DFT results

compound, space group, theory, result
Pd3Pb2S2, R-3m, r2SCAN+rVV10, formation energy per atom -0.48 eV atom⁻¹
W2O5Cl2, Cmm2, r2SCAN+D4, net magnetization 0.00 μ_B/atom
KZnP, P-6m2, HSE06 hybrid DFT, theoretical smallest valence-to-conduction band separation at the same k-point 1.75 eV
NaPbOBr, P4/nmm, r2SCAN+rVV10, formation energy per atom -1.49 eV atom⁻¹